According to transition-state theory on HSE06-D3(BJ)//r²SCAN+rVV10, tricarbonyl(trimethylenemethane)ruthenium adsorbed on a full inhibitor layer of (3-aminopropyl)triethoxysilane (bound by APTES + H* → SiC7H18NO2* + C2H6O; 1.4 per nm²) on amorphous SiO2 film surface with an areal OH density of 4.1/nm² (1.45 nm² surface unit cell) (remark: not checked against measurements; one patch of a glass that a learned potential made; the slab has a lower form; with estimated vibrations) has an Arrhenius E_des for intact molecular desorption at 250 °C of 0.52 eV, a log10(k_des/s⁻¹) for molecular desorption at 150 °C of 11.3 and a log10(k_des/s⁻¹) for molecular desorption at 250 °C of 12.5.
At the transition-state theory on rev-vdW-DF2//r²SCAN+rVV10 level, RuO4 adsorbed on a full inhibitor layer of CF3COOH (bound by CF3COOH + NH2* → C2O2F3* + NH3; 3.4 per nm²), less one molecule per cell, on NH2/NH-terminated amorphous Si3N4 (4.3 NH2/nm², 4.3 NH/nm²) (1.16 nm² surface unit cell) (remark: not checked against measurements; one patch of a glass that a learned potential made; the slab has a lower form; with estimated vibrations) shows an Arrhenius E_des for intact molecular desorption at 250 °C of 0.35 eV, a log10(k_des/s⁻¹) for molecular desorption at 150 °C of 11.3, a log10(k_des/s⁻¹) for molecular desorption at 250 °C of 12.1 and a log10(k_des/s⁻¹) for molecular desorption at 350 °C of 12.6.
At the transition-state theory on rev-vdW-DF2//r²SCAN+rVV10 level, tetrakis(dimethylamido)hafnium adsorbed on a full inhibitor layer of pyridine (bound by pyridine → pyridine*; 2.5 per nm²) on clean ruthenium (0001) surface (1.57 nm² surface unit cell) (remark: not checked against measurements; with estimated vibrations) shows an Arrhenius E_des for intact molecular desorption at 250 °C of 0.66 eV, a log10(k_des/s⁻¹) for molecular desorption at 150 °C of 11.2 and a log10(k_des/s⁻¹) for molecular desorption at 250 °C of 12.8.
According to transition-state theory on rev-vdW-DF2//r²SCAN+rVV10, tetraisopropoxohafnium adsorbed on a full inhibitor layer of butanethiol (bound by BuSH → C4H9* + S* + ½ H2; 2.7 per nm²), less one molecule per cell, on clean tungsten (110) surface (1.48 nm² surface unit cell) (remark: not checked against measurements; with estimated vibrations) has an Arrhenius E_des for intact molecular desorption at 250 °C of 1.77 eV, a log10(k_des/s⁻¹) for molecular desorption at 150 °C of 1.5, a log10(k_des/s⁻¹) for molecular desorption at 250 °C of 5.6 and a log10(k_des/s⁻¹) for molecular desorption at 350 °C of 8.3.
At the transition-state theory on HSE06-D3(BJ)//r²SCAN+rVV10 level, Mo(CO)6 adsorbed on a full inhibitor layer of iodoethane (bound by EtI + H* → C2H5* + HI; 4.5 per nm²), less one molecule per cell, on amorphous Al2O3 film surface with an areal OH density of 7.2/nm² (1.11 nm² surface unit cell) (remark: not checked against measurements; one patch of a glass that a learned potential made; the slab has a lower form; with estimated vibrations) shows an Arrhenius E_des for intact molecular desorption at 250 °C of 0.50 eV, a log10(k_des/s⁻¹) for molecular desorption at 150 °C of 10.4, a log10(k_des/s⁻¹) for molecular desorption at 250 °C of 11.6 and a log10(k_des/s⁻¹) for molecular desorption at 350 °C of 12.4.